DFT results

When RhNiSc₃ in P2₁/m is calculated with DFT (r2SCAN), the unscreened Drude plasma energy is 2.50 eV, the smallest principal Drude plasma energy ħω_p is 1.83 eV, the lowest plasmon energy ħω_pl is 11.94 eV, the plasmonic FOM (−Re ε/Im ε) at 633 nm is 0.04, the solar absorptance at zero transmittance is 44 % and the visible light transmission (VLT) through a 10 nm film is 26 %.
We ran DFT (r2SCAN) on AlAu₄AgSc₂ in R-3m and found that its unscreened Drude plasma energy is 5.24 eV, its smallest principal Drude plasma energy ħω_p is 5.10 eV, its lowest plasmon energy ħω_pl is 11.48 eV, its plasmonic FOM (−Re ε/Im ε) at 633 nm is 1.3, its solar absorptance at zero transmittance is 31 % and its visible light transmission (VLT) through a 10 nm film is 47 %.